DFT results

When AgAlCdMnO₄ (I4̄, no. 82) is calculated with PBEsol+SOC (remark: doubtful: it includes the strain energy of another functional's geometry), the ΔE_mix vs. I4̄2m AgCd₂AlO₄ and I4̄2m AgMn₂AlO₄ is -13.50 meV/atom.